Computed values

Task: estimate the DFT-r2SCAN result for V<sub>2</sub>RhSe<sub>4</sub> (C2/m, monoclinic).
Answer: field gradient Vzz (Rh) 3.89 ×10²¹ V/m², field gradient's asymmetry (Rh) 0.79, field gradient Vzz (V) 1.75 ×10²¹ V/m², field gradient's asymmetry (V) 0.93, quadrupole coupling size (V) 2.21 MHz and highest NQR line (V) 0.429 MHz

Q: What does DFT-r2SCAN give for CuSrP<sub>2</sub> (Fmm2, orthorhombic)?
A: The field gradient Vzz (Sr) is -1.53 ×10²¹ V/m², the field gradient's asymmetry (Sr) is 0.16, the quadrupole coupling size (Sr) is 11.3 MHz, the highest NQR line (Sr) is 1.87 MHz, the field gradient Vzz (Cu) is 1.68 ×10²¹ V/m² and the field gradient's asymmetry (Cu) is 0.34.

Task: estimate the DFT-r2SCAN result for ZnPtIrTi (I-4m2, tetragonal).
Answer: field gradient Vzz (Ti) -1.05 ×10²¹ V/m², field gradient's asymmetry (Ti) 0.00, quadrupole coupling size (Ti) 6.27 MHz, highest NQR line (Ti) 1.34 MHz, field gradient Vzz (Zn) -0.67 ×10²¹ V/m² and field gradient's asymmetry (Zn) 0.00

Task: estimate the DFT-r2SCAN result for AuGe<sub>13</sub>Si<sub>17</sub>P (P1, triclinic).
Answer: field gradient Vzz (P) -5.45 ×10²¹ V/m² and field gradient's asymmetry (P) 0.24

Task: estimate the r2SCAN+rVV10 result for CuC<sub>32</sub>N<sub>8</sub>Cl<sub>16</sub> (C2/m, monoclinic).
Answer: field gradient Vzz (Cu) -1.65 ×10²¹ V/m², field gradient's asymmetry (Cu) 0.03, quadrupole coupling size (Cu) 8.77 MHz and highest NQR line (Cu) 4.39 MHz

Task: estimate the DFT-r2SCAN result for lacunar spinel Mo<sub>4</sub>GaS<sub>8</sub> (F-43m, cubic).
Answer: field gradient Vzz (Ga) 0.63 ×10²¹ V/m², field gradient's asymmetry (Ga) 0.00, quadrupole coupling size (Ga) 2.59 MHz, highest NQR line (Ga) 1.29 MHz, field gradient Vzz (Mo) 3.20 ×10²¹ V/m² and field gradient's asymmetry (Mo) 0.00

Q: What does DFT-r2SCAN give for Ca2Pt4SnSi3 (P-4m2)?
A: The field gradient Vzz (Ca) is 1.40 ×10²¹ V/m², the field gradient's asymmetry (Ca) is 0.05, the quadrupole coupling size (Ca) is 1.38 MHz, the highest NQR line (Ca) is 0.296 MHz, the field gradient Vzz (Sn) is -14.7 ×10²¹ V/m² and the field gradient's asymmetry (Sn) is 0.00.

Task: estimate the DFT-r2SCAN result for CsClO<sub>3</sub> (R3m, rhombohedral).
Answer: field gradient Vzz (Cs) 3.02 ×10²¹ V/m², field gradient's asymmetry (Cs) 0.00, quadrupole coupling size (Cs) 0.250 MHz, highest NQR line (Cs) 0.054 MHz, field gradient Vzz (Cl) -28.4 ×10²¹ V/m² and field gradient's asymmetry (Cl) 0.00

Task: estimate the DFT-r2SCAN result for AgAuIn (P4/nmm).
Answer: field gradient Vzz (Ag) -5.97 ×10²¹ V/m², field gradient's asymmetry (Ag) 0.00, field gradient Vzz (In) -9.59 ×10²¹ V/m², field gradient's asymmetry (In) 0.00, quadrupole coupling size (In) 179 MHz and highest NQR line (In) 29.8 MHz

Task: estimate the DFT-r2SCAN result for WCrB2 (I41md).
Answer: field gradient Vzz (W) -5.41 ×10²¹ V/m², field gradient's asymmetry (W) 0.43, field gradient Vzz (Cr) 1.06 ×10²¹ V/m², field gradient's asymmetry (Cr) 0.15, quadrupole coupling size (Cr) 3.85 MHz and highest NQR line (Cr) 1.93 MHz

Task: estimate the DFT-r2SCAN result for ZnMn<sub>4</sub>Zr<sub>5</sub> (P4/mmm, tetragonal).
Answer: field gradient Vzz (Zn) -3.83 ×10²¹ V/m², field gradient's asymmetry (Zn) 0.00, quadrupole coupling size (Zn) 11.3 MHz and highest NQR line (Zn) 3.39 MHz

Q: What does DFT-r2SCAN give for Zr<sub>5</sub>H<sub>8</sub> (I4/m, tetragonal)?
A: The field gradient Vzz (H) is -0.11 ×10²¹ V/m², the field gradient's asymmetry (H) is 0.25, the quadrupole coupling size (H) is 0.0073 MHz and the highest NQR line (H) is 0.0059 MHz.

Q: What does r2SCAN+rVV10 give for Au<sub>3</sub>Cs<sub>6</sub>BrCl<sub>2</sub> (C2/m, monoclinic)?
A: The field gradient Vzz (Br) is 0.50 ×10²¹ V/m², the field gradient's asymmetry (Br) is 0.05, the quadrupole coupling size (Br) is 3.75 MHz, the highest NQR line (Br) is 1.87 MHz, the field gradient Vzz (Cl) is 0.118 ×10²¹ V/m² and the field gradient's asymmetry (Cl) is 0.37.

Task: estimate the DFT-r2SCAN result for La2AgIn3 (Pmm2).
Answer: field gradient Vzz (Ag) 16.3 ×10²¹ V/m² and field gradient's asymmetry (Ag) 0.14

Task: estimate the r2SCAN+rVV10 result for ReCs<sub>6</sub>P<sub>4</sub> (P6<sub>3</sub>mc, hexagonal).
Answer: field gradient Vzz (Re) -1.04 ×10²¹ V/m², field gradient's asymmetry (Re) 0.00, quadrupole coupling size (Re) 49.0 MHz and highest NQR line (Re) 14.7 MHz

Task: estimate the DFT-r2SCAN result for Sr3Au4Al4 (Immm).
Answer: field gradient Vzz (Al) 1.16 ×10²¹ V/m², field gradient's asymmetry (Al) 0.45, quadrupole coupling size (Al) 4.11 MHz and highest NQR line (Al) 1.19 MHz